First-principles data

Q: What does mBEEF give for Fe₂YO (Imma, orthorhombic) (uniaxial strain ∥ [010]: -1.5%) (remark: doubtful: the cells may be in different spin or electronic states, so their differences needn't come from the stated change)?
A: The net magnetization is 0.0 μ_B/atom.

Q: What does OFR2 give for TiZrCN (P4mm)?
A: The optical reflectivity at a wavelength of 589 nm is 33.88 %, the refractive index at a wavelength of 589 nm is 2.412, the imaginary part of the refractive index at 589 nm is 1.717, the refractive index at a wavelength of 193 nm is 2.018 and the imaginary part of the refractive index at 193 nm is 1.973.

Q: What does rev-vdW-DF2 give for SnReTe₄ (P2/m, monoclinic)?
A: The cell volume per atom is 28 Å³ per atom.

Q: What does HSE06 give for ordered AuInS₁.₅Te₀.₅ (C2, monoclinic)?
A: The ΔH_f is -0.4 eV per atom.